Calculated properties

Within LAK on r2SCAN geometries, an H atom (neighbours In at 1.72 Å (which has 4 O); nearest O at 2.44 and 2.89 Å) at an O vacancy holding two H (charge 0; as two H on metals; the missing O was bonded to 2 In and 1 Ga; nearest metals Ga at 1.9 Å, In at 2.0 Å, In at 2.1 Å, In at 3.4 Å and In at 3.8 Å) in a-InGaO (In:Ga = 2:1) (remark: such values missed their lab check, which had only other elements; a learned potential made the glass; the structure isn't a minimum in HSE06; includes a lasting rearrangement of the glass) is found to have a C_Q(²H) of 0.060 MHz and a quadrupolar asymmetry parameter η_Q of 0.11.
Within DFT (r2SCAN), the (Ti(Si) + H(i)) complex in 4H-silicon carbide (4H polytype, charge +1, on the Si site with 4 C at 1.88 to 1.89 Å) (remark: such values missed their lab check) is found to have a carbon 1s initial-state core-level shift (CLS) in binding energy with respect to the pristine crystal, for the one atom with the lower value among 2 inequivalent types 2.0 Å from the center of the defect of 0.23 eV, an initial-state C 1s core-level binding energy shift relative to the pristine crystal for an atom 2.0 Å from the defect center (higher value of 2 inequivalent site types at that distance) of 0.69 eV, a ΔE_B(C 1s) relative to the perfect crystal (initial state, mean of 2 atoms 2.1 Å from the defect centre) of 0.19 eV, an initial-state chemical shift of the carbon 1s binding energy for one atom 3.1 Å from the centre of the defect, referenced to the perfect lattice of 1.70 eV, a ΔE_B(C 1s) relative to the perfect crystal (initial state, mean of 2 atoms 3.5 Å from the defect centre) of 0.35 eV and a ΔE_B(C 1s) relative to the perfect crystal (initial state, mean of 2 atoms 6.0 Å from the defect centre) of 0.43 eV.
Within ωB97X-D3(BJ), the SiF3OH + H2O → SiF2(OH)2 + HF protolysis transition state in the gas phase (singlet path) is found to have a bond-forming H···F distance of 1.23 angstrom and a Mayer bond index for the forming H-F bond of 0.38.
Within hybrid DFT (HSE06), a Ga vacancy near the interface of Al2O3 on As-terminated In0.5Ga0.5As(001) (5.4 Å into the In0.5Ga0.5As from interface 2, the lower As-terminated (001) face of In0.5Ga0.5As against Al2O3, at a site bonded to 4 As) (remark: one site in one model; a metastable level; the defect moves or rebonds away from this site; includes a wider rearrangement of the stack; this method missed its lab check) is found to have a trap energy E_T − E_V for the 0/-1 transition, with respect to the In0.5Ga0.5As valence band of 0.27 eV, a depth of the (0/-1) level below the In0.5Ga0.5As conduction band minimum of 0.25 eV, a (0/-1) charge transition level above the VBM of amorphous Al2O3 of 3.85 eV and an energy from the 0/-1 transition level up to the amorphous Al2O3 CBM of 1.58 eV.
F on O's site next to a vacancy of Hf in HfSiO4 [I41/amd] (charge -1, atom: Hf with 7 O at 1.97 to 2.28 Å and 1 F at 2.43 Å, 2.4 Å from the defect) was studied in HSE06 ΔSCF on r2SCAN geometries (remark: such values missed their lab check, which had only other elements; the frozen core may make Hf's shifts 10 to 20% too large), where its Hf 4f core-level shift relative to the perfect crystal equals -0.32 eV.
The etch step *TiCl + HF(g) → *TiCl-F + H (on 1 O) (HF splitting its H-F bond) on rutile TiO2(110) after chlorination to a terminal Cl density of 2.6/nm² and a bridging Cl density of 2.6/nm² (1.15 nm² cell) was studied in RPBE//r2SCAN+rVV10 (remark: not checked against measurements; includes the strain of a crowded layer; sensitive to the slab's thickness), where its E_ads of the reactant prior to reaction (more negative = stronger binding) equals -0.23 eV.
A Ga atom (bonded to 4 O at 1.81 to 1.90 Å) in amorphous Ga2O3 (defect-free, quenched sample 5) was studied in HSE06 on r2SCAN geometries (remark: such values missed their lab check; a learned potential made the glass), where its ⁷¹Ga NMR quadrupolar coupling parameter C_Q equals -25.7 MHz.
The (Y(Hf) + H(i)) complex in o-hafnium oxide [Pca21, #29] (charge -1, spin 1/2, about C1 symmetry, nucleus: O with 1 H at 1.53 Å, 2 Hf at 2.07 to 2.14 Å and 1 Y at 2.19 Å, 1.53 Å from the atom with the most spin) was studied in hybrid DFT (HSE06) (remark: this charge is never the stable one; the electron may be partly the host's own), where its ¹⁷O A_iso equals -128 MHz, its ¹⁷O anisotropic hfi parameter (A∥ − a)/2 equals -44.2 MHz, its ¹⁷O C_Q equals -3.95 MHz, its electric field gradient asymmetry parameter equals 0.39, its Voronoi spin population of the atom equals 0.269 electrons and its site-projected net spin of s character (PAW sphere) equals 0.016 electrons.
the SiCl3–H bond-breaking step SiHCl3* → SiCl3* + H* on Si-terminated t-MoSi2(112) with 8.1 CO nm⁻² preadsorbed (1.24 nm² cell) was studied in rev-vdW-DF2 (remark: this method missed its lab check on clean surfaces' barriers; the surface itself rearranges; the layer rearranges into a lower form than its reference; an adsorbed state may be short-lived; the layer has a lower arrangement that the search missed; counts from the reactant's rearranged layer; the top may be too high, as its layer is in a higher form than the reactant's; may include a further rebuilding of the surface; only an estimate, as no saddle converged), where its transition-state energy relative to the adsorbed reactant equals 0.66 eV.
Within DD-PBE0 on HSE06 geometries, the (Mg(In) + Mg(In)) complex in bixbyite indium oxide [Ia-3, #206] (charge -1, spin 1/2, on the In site with 6 O at a mean 2.18 Å and the In site with 6 O at a mean 2.19 Å, about C1 symmetry, nucleus: In with 6 O at 2.12 to 2.27 Å, 2.27 Å from the atom with the most spin) (remark: this charge is never the stable one) is found to have an indium-115 quadrupole coupling constant eQV_zz/h of 170 MHz and a Voronoi spin population of the atom of -0.006 electrons.
The band of the C-C stretch of CH bonded to two C and Pt (mixed with the bend of CH bonded to two C and Pt; bend of CH bonded to two C, Ir and Pt; the highest in wavenumber of 3 such; one mode per cell) at the reacting site after the step Pt(MeCp)Me3 → C9H15Pt* + H* (Pt(MeCp)Me3 dissociates at a C-H bond of the ring's methyl) on bare Ir(111) (1.0 nm² cell) was studied in r2SCAN+rVV10 (remark: not checked against measurements; the product may have lower forms), where its IR intensity per cell with the field normal to the surface equals 0.3 km/mol.
Within rev-vdW-DF2, TaI2* dissociation to TaI* + I* over Al-precovered, Al-terminated Al3Ta(110) (17.2 adatoms/nm²) (1.4 nm² cell) (remark: this method missed its lab check on clean surfaces' barriers; the surface itself rearranges; an adsorbed state may be short-lived; the products may have a lower form, or attract; the top lies below the separated reactants or products) is found to have a reverse activation energy relative to the separately adsorbed products of -0.10 eV.
Within RPBE//r2SCAN+rVV10, the reaction H2O(g) → O(surface) + H2(g) on Cl-terminated Ge(111) (one Cl per top Ge) with 21.7 O per nm² adsorbed (1.25 nm² cell) (remark: r2SCAN+rVV10 missed its lab check on metals; a rebuilt layer, which a real surface needn't reach) is found to have an integral reaction energy at this coverage, averaged from zero coverage of 0.31 eV.
An O atom (bonded to 3 In and 1 Ga; 3.41 Å from the defect) at an O vacancy (charge +2; the missing O was bonded to 1 In and 2 Ga; nearest metals In at 2.3 Å, Ga at 2.5 Å, Ga at 2.9 Å, Ga at 3.1 Å and Ga at 3.3 Å) in a-InGaO (In:Ga = 1:5) was studied in HSE06 on r2SCAN geometries (remark: such values missed their lab check; a learned potential made the glass; includes a lasting rearrangement of the glass), where its ¹⁷O C_Q equals 1.69 MHz.
Within HSE06-D3(BJ)//r2SCAN+rVV10, the reaction In-O-H* + Sn(NMe2)4 → In-O-Sn(NMe2)3* + HNMe2 (next cycle's ligand exchange; following O-H* + InMe3 → O-InMe2* + CH4 and then O-InMe2* + H2O → O-InMe(OH)* + CH4 and then O-InMe(OH)* + H2O → O-In(OH)2* + CH4; the grafted In is bonded to one O and one OH of the surface) on α-cristobalite SiO2(101) with 4.9 single silanols per nm² (1.63 nm² cell) (remark: not checked against measurements; the starting surface has a lower form) is found to have an E(pre-reaction complex) − E(surface) − E(gas-phase reactant) of -2.04 eV, a reaction energy from separated reactants to separated products of -1.51 eV, a reaction energy ΔE at the best site sampled, with reactants and products at infinite separation of -1.58 eV, a reaction energy ΔE_r before product desorption, referenced to the separated reactants of -2.11 eV and a desorption energy of the gaseous byproduct of 0.60 eV.
InMe3 adsorbed on bare tetragonal SrTiO3(001), TiO2-ended (coverage 0.83 per nm², reacted: split into InCH3 (on O) and 2 × CH3 (on Ti), 2 In-C bonds opened) was studied in HSE06-D3//r2SCAN+rVV10 (remark: not checked against measurements; the real surface's reconstruction is left out), where its reactive adsorption energy from the gas (negative if exothermic) equals -2.05 eV.
Within transition-state theory on rev-vdW-DF2 with r2SCAN+rVV10's prefactor, the Ga adatom on single-layer 1T-PtSe2 (remark: the same calculation in r2SCAN+rVV10 missed its lab check on barriers) is found to have a rate constant k_hop(25 °C) per path, easiest direction of 1e+09 s⁻¹, a rate constant k_hop(100 °C) per path, easiest direction of 4.8e+09 s⁻¹, a rate constant k_hop(250 °C) per path, easiest direction of 2.9e+10 s⁻¹ and a rate constant k_hop(400 °C) per path, easiest direction of 7.8e+10 s⁻¹.
An O atom (bonded to 3 La at 2.31 to 2.36 Å; 3.9 Å from the defect's centre; 6.3 Å into the amorphous La2O3 from the interface) at an O vacancy (charge +2; 3.5 Å into the amorphous La2O3 from the interface) in a stack of amorphous La2O3 on amorphous HfO2 was studied in hybrid DFT (HSE06) (remark: one small model of the interface; includes a wider rearrangement of the stack), where its IAO-derived net atomic charge q(O) in the ground state equals -0.72 e.
Within DD-r2SCAN, the V(Al) defect in rhombohedral lanthanum aluminate [R-3c, #167] (net spin 1 μB at charge 0 and 0 μB at charge -1) (remark: the same atoms are lower as another defect; one charge is never the lowest (negative U); such values missed their lab check) is found to have a free-to-bound emission linewidth at 0 K (electron capture in charge state 0) of 0.52 eV.
Within DFT (r2SCAN), the In(Ti) defect in titanium diboride [P6/mmm, #191] (remark: not checked against measurements; may not be converged with the cell's size) is found to have an In impurity formation energy, referenced to bulk In and bulk Ti of 6.91 eV.
Within r2SCAN+rVV10, a shorted capacitor of polar (Pca21) Hf0.5Zr0.5O2 (111) between Ir(111) electrodes (6 cation planes thick, ordered alloy, fcc Ir strained to fit the film, abrupt single-domain model, polarization counted from cubic fluorite, with 1 O added for each outermost cation at its top interface, polarized away from the top interface) (remark: the same calculation in HSE06 missed its lab check) is found to have a φ_Bn at the interface where P points from the electrode into the film of 3.30 eV, an n-type SBH (polarization into the interface) of 2.35 eV, a p-type SBH (polarization away from the interface) of 1.22 eV and a hole injection barrier at the electrode to which the polarization points of 2.17 eV.
Within r2SCAN+rVV10, the etch step (*N)(*O)2Si(NH2) + HCl(g) → (*N)(*O)SiCl(NH2) + *OH (HCl breaking the Si-O back bond) on amorphous Si2N2O surface with 1.7 NH2/nm², 3.4 OH/nm² and 3.4 NH/nm² (at the Si that starts bonded to O at 1.63, O at 1.64, N at 1.71 and N at 1.72 Å, whose 1.63 Å bond breaks, 1.18 nm² cell) (remark: a proton is already shared or passed in the adsorbed state; one patch of a glass that a learned potential made; one site of one small amorphous model; the saddle covers only a later part of the step; the surface is metastable, as it has a lower form) is found to have a ZPE correction to E_a (adsorbed state → TS) of 0.02 eV.
the second intermediate in the aqueous cleavage of the Si-N bond of SiF3-NHBH2 (a cluster model of SiBN) by HF2⁻ (3 further explicit waters, etchant at 1 mol/L, associative path; at this point: adduct) was studied in ωB97M-V/SMD//B3LYP-D4, where its WBI of the Si–N bond to the leaving group equals 0.40, its partial charge on the central Si from IAO population analysis equals 2.08 e and its intrinsic atomic orbital (IAO) charge of the departing nitrogen equals -0.86 e.
A Ga atom (bonded to 5 O; 3.70 Å from the defect) at an O vacancy holding two H (charge 0; as two H on metals; the missing O was bonded to 3 Ga; nearest metals Ga at 1.6 Å, Ga at 2.1 Å, Ga at 2.4 Å, In at 3.3 Å and Ga at 3.4 Å) in a-InGaO (In:Ga = 1:1) was studied in DFT (r2SCAN) (remark: such values missed their lab check; a learned potential made the glass; includes a lasting rearrangement of the glass), where its ⁷¹Ga NMR quadrupolar coupling parameter C_Q equals -26.8 MHz and its quadrupolar asymmetry parameter η_Q equals 0.79.
Within r2SCAN+rVV10//rev-vdW-DF2, the reaction Mo(CH2CHCH2)Cp(CO)2* → Mo(CH2CHCH2)(CO)2* + (Cp)* on Mo(321) precovered with 10.8 H per nm² (1.67 nm² cell) (remark: the same calculation in rev-vdW-DF2 missed its lab check on clean surfaces' barriers; the barrier may be too high, as the path starts above the reactants' lowest state; the clean surface was searched harder than the layer) is found to have a difference in gas-referenced transition-state energy between the covered and clean surfaces (covered − clean) of 2.69 eV.
Ga diffusion via vacancies in zirconium nitride [Fm-3m, #225] (on N's site, paired with a vacancy of N) was studied in RPBE on r2SCAN geometries (remark: not checked against measurements; activation energies built on it missed their lab check), where its barrier to long-range 3D migration equals 2.98 eV and its highest saddle-point energy for solute jumps, relative to the most stable solute–vacancy pair equals 2.98 eV.
An ordered monolayer of the alkyne C10H18 (R-C≡CH → RCC* + ½ H2, R = octyl) on adsorbate-free RuAl(110) (3.19 molecules per nm², 2 per cell) was studied in BEEF-vdW on rev-vdW-DF2 geometries (remark: this kind of calculation missed its lab check; r2SCAN+rVV10's magnetism here may be an artefact; such changes were mostly too negative), where its Φ_coated − Φ_uncoated equals -0.96 eV.
An In atom (bonded to 6 O at 2.09 to 2.55 Å) in amorphous In-Zn oxide (In:Zn = 2:1) (defect-free, quenched sample 6) was studied in HSE06 on r2SCAN geometries (remark: such values missed their lab check, which had only other elements; a learned potential made the glass; the sign means little, as η is near 1), where its QCC C_Q for In-115 equals -259 MHz.
Within r2SCAN+rVV10//rev-vdW-DF2, CO2* on O-precovered Ru(10-15), 14.8 O nm⁻² (1.35 nm² cell) (remark: the same calculation in rev-vdW-DF2 missed its lab check on clean surfaces; the search may have missed a lower arrangement of the layer; it binds differently on the clean surface) is found to have a weakening of adsorption relative to the clean surface (positive if weaker) of 1.03 eV.
Within DFT (r2SCAN), an In atom (bonded to 6 O; 3.66 Å from the defect) at an O vacancy (charge 0; the missing O was bonded to 4 Zn; nearest metals Zn at 1.6 Å, Zn at 1.7 Å, Zn at 1.8 Å, Zn at 2.4 Å and Zn at 3.4 Å) in amorphous In-Zn oxide (In:Zn = 1:2) (remark: such values missed their lab check, which had only other elements; a learned potential made the glass; the sign means little, as η is near 1) is found to have a QCC C_Q for In-115 of -224 MHz and a quadrupolar asymmetry parameter η_Q of 0.96.
Within DFT (r2SCAN), a Zn atom (bonded to 5 O; to 4 O without the defect; 3.80 Å from the defect) at an O vacancy with one H 2.5 Å away (charge -1; as H on metal; the missing O was bonded to 2 In and 2 Zn; the metals nearest to the vacant site are In at 1.6 Å, In at 1.9 Å, In at 2.5 Å, Zn at 2.5 Å and Zn at 2.8 Å) in a-In–Ga–Zn–O with cation ratio In:Ga:Zn = 5:1:6 (remark: such values missed their lab check; a learned potential made the glass; it may ionize in a larger cell; metals trap two of the electrons, and in HSE06 such forms are almost never as stable as charge +1; includes a lasting rearrangement of the glass) is found to have an electric quadrupole interaction constant C_Q(⁶⁷Zn) of -22.2 MHz and a quadrupolar asymmetry parameter η_Q of 0.33.
The etch step *NH + HF(g) → F (on 1 Ga) + *NH-H (HF splitting its H-F bond) on (OH + H)/GaN(10-10) (1 OH per top Ga site, 1 H per top N site) (0.99 nm² cell) was studied in rev-vdW-DF2//r2SCAN+rVV10 (remark: not checked against measurements), where its E_a (from the adsorbed state) equals 1.81 eV, its transition state energy E_TS referenced to the free reactants equals 1.03 eV and its E_a (reverse) equals 0.23 eV.